First-principles data

Within hybrid DFT (HSE06), Lu2 O2 Sb1 (I4/mmm) is found to have a density of states within about 0.2 eV of the Fermi level of 0.102 states/eV per atom.

Within DFT (PBEsol), Li3 Rb1 S2 (C2/m) (remark: doubtful) is found to have a hole mass (harmonic mean over directions) of 1.140 m_e.

Within r²SCAN+rVV10, Pt1 Se6 Ta1 Ti1 (Cm) (under an applied pressure of 1 GPa) is found to have a lattice constant a of 13.37 Å, a lattice constant b of 3.581 Å, a lattice constant c of 8.609 Å, a density of 7.547 g/cm³, a mean distance to the nearest neighbour of 2.517 Å and a shortest distance from Ti to its first shell of neighbours of 2.520 Å.

Ca1 O3 Se1 (P21/c) was studied in r²SCANh, where its computed band gap equals 5.57 eV.